DFT results

Within PBEsol + spin-orbit coupling + Landauer transport, the fcc Ir(111) / 6.9 B atoms per nm² / fcc Ir(111) junction (listed from the bottom up, close-packed rows parallel, the two leads twinned) (remark: the same calculation in r2SCAN missed its lab check on sharp joins of pure metals; an idealized interface) is found to have a specific resistance of 0.736 fΩ m², a mean electron reflection probability of 57.1 % and a Landauer conductance per area of 0.7765 ×10¹⁵ S/m². the Σ49 (9-14)[11-2] symmetric tilt grain boundary in fcc Cu was studied in LAK + Landauer transport (remark: the same calculation in r2SCAN missed its lab check), where its specific resistance equals 0.157 fΩ m², its mean electron reflection probability equals 15.3 % and its Landauer conductance per area equals 0.9721 ×10¹⁵ S/m². the L12 Al3Sc(111) / 4 atomic planes of hcp Ti(0001) / L12 Al3Sc(111) junction (listed from the bottom up, matched at 1:4:1 surface cells, strained by up to 1%, close-packed rows parallel, the two leads aligned) was studied in PBEsol + Landauer transport (remark: the same calculation in r2SCAN missed its lab check on sharp joins of pure metals; an idealized interface), where its specific resistance equals 4.98 fΩ m², its mean electron reflection probability equals 73.3 % and its Landauer conductance per area equals 0.1474 ×10¹⁵ S/m². Within PBEsol + Landauer transport, the Σ13 (111) twist grain boundary in fcc Rh (remark: the same calculation in r2SCAN missed its lab check) is found to have a specific resistance of 0.298 fΩ m², a mean electron reflection probability of 39.5 % and a Landauer conductance per area of 1.328 ×10¹⁵ S/m². Within PBEsol + spin-orbit coupling + Landauer transport, the asymmetric 61.9° grain boundary (1 -5 5)/(-7 -1 1) (Σ17) in fcc Au (remark: the same calculation in r2SCAN missed its lab check) is found to have a specific resistance of 0.220 fΩ m², a mean electron reflection probability (incident from the (1 -5 5) grain) of 17.1 %, a mean electron reflection probability (incident from the (-7 -1 1) grain) of 15.5 % and a Landauer conductance per area of 0.7387 ×10¹⁵ S/m². the fcc Ir(111) / 4 atomic planes of fcc Al(111) / fcc Ir(111) junction (listed from the bottom up, strained by up to 2.5%, close-packed rows parallel, the two leads twinned) was studied in r²SCAN + Landauer transport (remark: this method missed its lab check on sharp joins of pure metals; an idealized interface; a layer is distorted or partly rebuilt), where its specific resistance equals 1.68 fΩ m², its mean electron reflection probability equals 75.6 % and its Landauer conductance per area equals 0.4496 ×10¹⁵ S/m². the asymmetric (-5 -3 4)/(-3 2 1) grain boundary with 31° misorientation in θ-CuAl2 was studied in PBEsol + Landauer transport (remark: the same calculation in r2SCAN missed its lab check on pure metals' clean boundaries), where its specific resistance equals 0.932 fΩ m², its mean electron reflection probability (incident from the (-5 -3 4) grain) equals 48.5 %, its mean electron reflection probability (incident from the (-3 2 1) grain) equals 46.9 % and its Landauer conductance per area equals 0.5121 ×10¹⁵ S/m². Within LDA + Landauer transport, the fcc Ir(111) / L10 TiAl(101) junction (listed from the bottom up, matched at 4:2 surface cells, strained by up to 2.5%, close-packed rows parallel) (remark: the same calculation in r2SCAN missed its lab check on sharp joins of pure metals; an idealized interface; its magnetic state is unsure) is found to have a specific resistance of 1.11 fΩ m², a mean electron reflection probability (incident from the lower Ir) of 72.4 %, a mean electron reflection probability (incident from the upper TiAl) of 41.7 % and a Landauer conductance per area of 0.5123 ×10¹⁵ S/m². Within PBEsol + Landauer transport, the Si-terminated fluorite NiSi2(111) / one sheet of graphene / Si-terminated fluorite NiSi2(111) junction (listed from the bottom up, matched at 3:7:3 surface cells, strained by up to 0.7%, each crystal's close-packed rows turned from the last one's by 11° then 11°, the two leads aligned, taking the sheet's zigzag rows) (remark: the same calculation in r2SCAN missed its lab check on sharp joins of pure metals; an idealized interface; tunneling, so only an order of magnitude) is found to have a specific resistance of 172 fΩ m², a mean electron reflection probability of 99.1 % and a Landauer conductance per area of 0.005769 ×10¹⁵ S/m². the Σ99 (557)[1-10] symmetric tilt grain boundary in rock-salt TiN was studied in r²SCAN + Landauer transport (remark: this method missed its lab check on pure metals' clean boundaries; may not be converged), where its specific resistance equals 0.980 fΩ m², its mean electron reflection probability equals 56.2 % and its Landauer conductance per area equals 0.5737 ×10¹⁵ S/m². the (31-42) twin boundary in hcp Zr was studied in PBEsol + Landauer transport (remark: the same calculation in r2SCAN missed its lab check; may depend on the cell's size), where its specific resistance equals 2.89 fΩ m², its mean electron reflection probability equals 60.3 % and its Landauer conductance per area equals 0.2083 ×10¹⁵ S/m². Within LAK + Landauer transport, the hcp Ru(0001) / one sheet of 2H-MoS2 / hcp Ru(0001) junction (listed from the bottom up, matched at 4:3:4 surface cells, strained by up to 1%, each crystal's close-packed rows turned from the last one's by 30° then 30°, taking the sheet's zigzag rows) (remark: the same calculation in r2SCAN missed its lab check on sharp joins of pure metals; an idealized interface) is found to have a specific resistance of 1.96 fΩ m², a mean electron reflection probability of 76.8 % and a Landauer conductance per area of 0.3921 ×10¹⁵ S/m². Within r²SCAN + Landauer transport, the Al-terminated θ-CuAl2(110) / 4 atomic planes of bcc Mo(110) / Al-terminated θ-CuAl2(110) junction (listed from the bottom up, matched at 5:15:5 surface cells, strained by up to 3.6%, each crystal's close-packed rows turned from the last one's by 2° then 2°) (remark: this method missed its lab check on sharp joins of pure metals; an idealized interface; may not be converged) is found to have a specific resistance of 1.76 fΩ m², a mean electron reflection probability of 60.8 % and a Landauer conductance per area of 0.3446 ×10¹⁵ S/m². Within LAK + Landauer transport, the fcc Cu(111) / ~10 Å melt-quenched TiN / fcc Cu(111) junction (the lowest in energy of 3 small samples, listed from the bottom up, close-packed rows parallel, the two leads aligned) (remark: the same calculation in r2SCAN missed its lab check on sharp joins of pure metals; a learned potential made the glass) is found to have a specific resistance of 4.62 fΩ m², a mean electron reflection probability of 83.7 % and a Landauer conductance per area of 0.1814 ×10¹⁵ S/m². the Σ41 (910)[001] symmetric tilt grain boundary in fcc Al was studied in PBEsol + Landauer transport (remark: the same calculation in r2SCAN missed its lab check), where its specific resistance equals 0.186 fΩ m², its mean electron reflection probability equals 22.2 % and its Landauer conductance per area equals 1.197 ×10¹⁵ S/m². Within r²SCAN + Landauer transport, the Σ43 (556)[1-10] symmetric tilt grain boundary in bcc Ta (remark: this method missed its lab check; a lower structure may exist; may depend on the cell's size; may not be converged) is found to have a specific resistance of 1.22 fΩ m², a mean electron reflection probability of 67.7 % and a Landauer conductance per area of 0.5550 ×10¹⁵ S/m². the [1-210] symmetric tilt grain boundary with boundary plane (10-16) in hcp Re was studied in PBEsol + spin-orbit coupling + Landauer transport (remark: the same calculation in r2SCAN missed its lab check; may depend on the cell's size; the boundary changed form in its last relaxation), where its specific resistance equals 1.59 fΩ m², its mean electron reflection probability equals 62.3 % and its Landauer conductance per area equals 0.3909 ×10¹⁵ S/m². Within PBEsol + Landauer transport, the asymmetric 35.4° grain boundary (1 -4 1)/(-11 -4 5) (Σ27) in bcc Nb (remark: the same calculation in r2SCAN missed its lab check; may depend on the cell's size; a form of nearly equal energy has another resistance; may not be converged) is found to have a specific resistance of 0.667 fΩ m², a mean electron reflection probability (incident from the (1 -4 1) grain) of 56.4 %, a mean electron reflection probability (incident from the (-11 -4 5) grain) of 55.9 % and a Landauer conductance per area of 0.8417 ×10¹⁵ S/m². the N-terminated rock-salt TaN(111) / fcc Al(111) junction (listed from the bottom up, matched at 13:16 surface cells, strained by up to 0.4%, each crystal's close-packed rows turned from the last one's by 14°) was studied in r²SCAN + Landauer transport (remark: this method missed its lab check on sharp joins of pure metals; an idealized interface), where its specific resistance equals 3.60 fΩ m², its mean electron reflection probability (incident from the lower TaN) equals 86.0 %, its mean electron reflection probability (incident from the upper Al) equals 83.4 % and its Landauer conductance per area equals 0.2350 ×10¹⁵ S/m². Within LAK + Landauer transport, the CsCl-type RuAl(110) / NaCl-type TiN(111) (7 atomic planes, N-terminated) / CsCl-type RuAl(110) junction (listed from the bottom up, matched at 6:10:6 surface cells, strained by up to 1.6%, each crystal's close-packed rows turned from the last one's by 19° then 19°) (remark: the same calculation in r2SCAN missed its lab check on sharp joins of pure metals; an idealized interface) is found to have a specific resistance of 2.77 fΩ m², a mean electron reflection probability of 79.1 % and a Landauer conductance per area of 0.2854 ×10¹⁵ S/m². the [1-100] symmetric tilt grain boundary with boundary plane (11-22) in hcp Hf was studied in r²SCAN + Landauer transport (remark: this method missed its lab check), where its specific resistance equals 3.44 fΩ m², its mean electron reflection probability equals 64.5 % and its Landauer conductance per area equals 0.1874 ×10¹⁵ S/m². the Σ59 (7-13)[11-2] symmetric tilt grain boundary in rock-salt TiC was studied in LAK + Landauer transport (remark: the same calculation in r2SCAN missed its lab check on pure metals' clean boundaries), where its specific resistance equals 25.2 fΩ m², its mean electron reflection probability equals 89.1 % and its Landauer conductance per area equals 0.03529 ×10¹⁵ S/m². the Ta(110)/Rh(111) bcc/fcc interface (listed from the bottom up, matched at 9:11 surface cells, strained by up to 0.3%, each crystal's close-packed rows turned from the last one's by 5°) was studied in LAK + Landauer transport (remark: the same calculation in r2SCAN missed its lab check; an idealized interface), where its specific resistance equals 0.942 fΩ m², its mean electron reflection probability (incident from the lower Ta) equals 58.3 %, its mean electron reflection probability (incident from the upper Rh) equals 69.5 % and its Landauer conductance per area equals 0.6785 ×10¹⁵ S/m². the Mo(110)/W2B/Mo(110) heterostructure with bcc Mo and a melt-and-quench W2B layer of about 10 Å (the lowest in energy of 3 small samples, listed from the bottom up, close-packed rows parallel) was studied in PBEsol + Landauer transport (remark: the same calculation in r2SCAN missed its lab check on sharp joins of pure metals; a learned potential made the glass), where its specific resistance equals 2.17 fΩ m², its mean electron reflection probability equals 72.2 % and its Landauer conductance per area equals 0.3322 ×10¹⁵ S/m².